When the K2W2O7 (010) surface (space group P2_1/c, #14) (slab thickness = 13.7 Å) is calculated with hybrid DFT (HSE06), the calculated band gap E_g is 3.8 eV. When Pd3Cu2Sb (space group P2/m, #10) is calculated with HISS, the calculated band gap E_g is 0.0 eV. When the YS2 (010) surface (space group C2/m, #12) (slab thickness = 8.5 Å) is calculated with DFT (LDA), the calculated band gap E_g is 1.7 eV. We ran hybrid DFT (HSE06) on the Ti3RhZn2 (110) surface (space group P4mm, #99) (slab thickness = 8.8 Å) and found that its calculated band gap E_g is 0.0 eV.